MACE-MPA-0 (machine-learned potential) predicts that Ge₄IrNi₂ [#166] has a formation energy of -0.22 eV/atom. LDA predicts that tricopper phosphide [#182] has a formation energy of 0.14 eV/atom. In experiments on Cu3P (P63cm), the formation enthalpy is -36.2 kcal/mol, or -0.392 eV/atom (298 K). PBEsol gives Cl₆In₂Zr [#164] a formation energy of -1.43 eV/atom. HSE06 gives Ag₃Ti₂ [#12] a formation energy of 0.08 eV/atom. r²SCAN gives CoF₆In [#148] a formation energy of -2.44 eV/atom. PET-OMat-S (machine-learned potential) gives B₂CrMn [#38] a formation energy of -0.50 eV/atom. r²SCAN gives Au₂BaGa₂Hf [#187] a formation energy of -0.67 eV/atom. PET-MAD-S 1.6+D3(BJ) (machine-learned potential) predicts that BaSiCl4F2 [I4/mmm] has a formation energy of -2.44 eV/atom.